First-principles data

crystal & case & functional & remark & result \\
\hline
a free-standing (100) film of 6 cation layers cut from polar orthorhombic (Pca21) Hf0.5Zr0.5O2 & polar axis c, Hf and Zr in alternate planes, 1×2 cell, bare, doped with 2 Sc for Hf and 1 O vacancy per 51 Å² cell, dopants in the outermost cation layer at the face with the lower vacuum level before doping & r2SCAN+rVV10 & not checked against measurements; the k-mesh can miss a band edge & IE on the side of the slab with the higher vacuum level before doping 7.58 eV; vacuum level minus VBM at the face whose vacuum level was lower before doping 6.97 eV; EA, face with the higher undoped vacuum level 3.58 eV; EA of the face with the lower vacuum level before doping 2.96 eV; calculated band gap (counting any surface states) 4.01 eV \\
substrate-free (0001) slab of 4 cation planes cut from hexagonal La2O3 (space group P-3m1) & indexed on a 3.9 × 3.9 × 6.1 Å cell, 2×2 cell, with 1 H2O taken up on each face per 53 Å² cell & one-shot HSE06 on r2SCAN+rVV10 orbitals and geometries & not checked against measurements; it may have no barrier to the lower form; sensitive to the arrangement of H; only metastable; the k-mesh can miss a band edge & ionisation potential averaged over the two faces 5.76 eV; electron affinity referenced to the mean vacuum level of the two surfaces 1.04 eV; calculated band gap (counting any surface states) 4.72 eV \\